Computed values

Crystal; Space group; Case; Theory; Remark; Formation energy [eV]
TaP; I41md; neutral Ta interstitial, 36-atom cell, Ta-rich; HSE; doubtful: it includes the strain energy of another functional's geometry; 7.0